Q: What does r²SCAN give for AuCuBr6 (space group R-3) (-3% biaxial strain in the (0001) plane)?
A: The unit-cell edge length a is 6.380 angstrom, the c is 17.72 angstrom, the D_calc is 5.902 g/cm^3, the nearest-neighbor distance averaged over all atoms is 2.538 angstrom, the min. Au–1NN distance is 2.570 angstrom and the longest Au bond length in the first coordination shell is 2.570 angstrom.

Task: estimate the PBEsol result for Fe2Sn (space group P-3m1) (no spin).
Answer: unit-cell edge length a 4.171 angstrom, c 5.201 angstrom, D_calc 9.765 g/cm^3 and nearest-neighbor distance averaged over all atoms 2.510 angstrom

Q: What does r²SCAN give for Ga5As2Sb3 (space group R3m)?
A: The unit-cell edge length a is 4.212 angstrom, the c is 51.59 angstrom, the D_calc is 5.429 g/cm^3, the nearest-neighbor distance averaged over all atoms is 2.534 angstrom, the min. Sb–1NN distance is 2.607 angstrom and the longest Sb bond length in the first coordination shell is 2.659 angstrom.

Q: What does r2SCAN+rVV10 give for h-BN (-4.5% biaxial strain in the (0001) plane)?
A: The unit-cell edge length a is 2.389 angstrom, the c is 6.462 angstrom, the D_calc is 2.581 g/cm^3, the nearest-neighbor distance averaged over all atoms is 1.379 angstrom, the min. B–1NN distance is 1.379 angstrom and the longest B bond length in the first coordination shell is 1.379 angstrom.
In experiments on unstrained BN (hexagonal (h-BN), P63/mmc), a = 2.504, c = 6.66 Å. In experiments on unstrained BN (hexagonal, P63/mmc), the density is 2.2 g/cm³.